PET-OMat-S (machine-learned potential) run on Cs2 O5 P2 S1 (Imm2), biaxially strained by -1% in the (001) plane finished: total energy per atom referenced to zero strain = 0.443 meV per atom, average in-plane stress (σxx + σyy)/2 (tensile > 0) = -0.288 GPa
HSE06 run on TiAg (Pmma), -2.4% biaxial strain in the (010) plane (remark: doubtful) finished: total energy per atom referenced to zero strain = 9.901 meV per atom
r2SCAN run on Al1 Ga1 Mg1 S1 Se1 Te2 (P1), biaxially strained by +1.5% in the (010) plane finished: total energy per atom referenced to zero strain = 2.607 meV per atom, average in-plane stress (σxx + σyy)/2 (tensile > 0) = 0.973 GPa
LDA run on O2 Si1 (C2), -0.75% uniaxial strain parallel to [100] finished: total energy per atom referenced to zero strain = 0.120 meV per atom, uniaxial stress σ (positive in tension) = -0.319 GPa